Calculated properties

Compound & Space group & System & Method & Remark & Result \\
\hline
m-HfO$_{2}$ (100) slab in vacuum (P21/c, 6 cation layers) & - & with 1 × (O replaced by 2 F) on each face per 27 Å² cell & PBEsol on r2SCAN+rVV10 geometries & not checked against measurements & surface formation energy (mean of both faces, relative to the crystal and free HF and H2O at 0 K) 0.45 J/m²; relative energy (references: monoclinic P21/c bulk, free HF and free H$_{2}$O, 0 K) 127.8 meV per cation; substitution energy per O replaced with 2 F, relative to the clean slab, with HF as reactant and H$_{2}$O as by-product (negative if exothermic) -2.315 eV; magnitude of the vacuum-level offset between the two faces 0.00 eV \\
W$_{5}$Si$_{3}$ & #140 & stoichiometric crystal & r2SCAN + transition-state theory with r2SCAN vibrations & this method missed its lab check on diffusion in compounds; leaves out a mechanism that could be faster; a lower path may exist & activation energy for net-transport (non-tracer) diffusion of Si in the basal plane at 300 °C 6.72 eV; common logarithm of the basal-plane net-transport diffusivity (not the tracer value) of silicon in cm²/s at 100 °C -87.6; common logarithm of the basal-plane net-transport diffusivity (not the tracer value) of silicon in cm²/s at 300 °C -56.1; common logarithm of the basal-plane net-transport diffusivity (not the tracer value) of silicon in cm²/s at 400 °C -47.3; D$_{0}$,⟂c(Si), net-transport diffusion coefficient, not tracer 1000 cm²/s; ΔV* for Si diffusion ⊥ c (net transport, not tracer) 0.87 atomic volumes \\